DFT results

When Ga5P4As (space group Imm2) (on the lattice of Al5P4As) is calculated with revTPSS, the calculated smallest direct gap is 1.543 eV. In experiments on GaP0.8As0.2 (alloy, F-43m), the smallest direct gap is 2.44 eV (polycrystal, 1e+17 carriers per cm³, 300 K, electroreflectance).

We ran r2SCAN+D3(BJ) on Te2Se (space group R3m, rhombohedral) (-2% biaxial strain in the (0001) plane) and found that its energy relative to the unstrained cell is 6.508 meV/atom and its mean in-plane stress, positive in tension is -1.724 GPa.

We ran MACE-MPA-0 (machine-learned potential) on LiAg2Al3O6 (space group C2/m, monoclinic) and found that its lowest optical phonon at the zone centre (negative if imaginary) is 103.2 cm⁻¹.

We ran HISS on Lu2ScSn3O6 (space group C2/m, monoclinic) and found that its density of states within about 0.4 eV of the Fermi level is 0.106 states/eV per atom.

When Y2SbO2 (space group I4/mmm) is calculated with r2SCAN, the formation energy is -3.0 eV per atom.

We ran PET-OMAD-S (machine-learned potential) on Mg3MoN4 (space group Pmn21, orthorhombic) and found that its lowest optical phonon at the zone centre (negative if imaginary) is 143.9 cm⁻¹.

When hexagonal TaB2 is calculated with r2SCAN, the resistivity from phonons at 300 K (in the basal plane) is 12.11 μΩ cm, the resistivity from phonons at 300 K (along c) is 11.94 μΩ cm, the electron-phonon coupling constant λ is 1.133 and the electrons' mean free path at 300 K is 5.500 nm. Experiment gives TaB2 (P6/mmm) a resistivity of 33 μΩ cm (298 K) and a resistivity of 14 μΩ cm.

When Ba3CaAg4Sn4 (space group C2, monoclinic) is calculated with MACE-MPA-0 (machine-learned potential), the shear modulus (Hill average) is 19.72 GPa, the Young's modulus (Hill average) is 49.30 GPa, the highest zone-centre vibration of the computed cell is 131.8 cm⁻¹, the energy of mixing from BaAgSn and CaAgSn in the Imm2 structure is 8.313 meV/atom, the Poisson's ratio (Hill average) is 0.250 and the longitudinal speed of sound in a polycrystal is 3.041 km/s.